Crystal, Space group, Method, Calculated band gap [eV]
Sc2SeS2, "Immm, No. 71", HSE06+D3, 1.91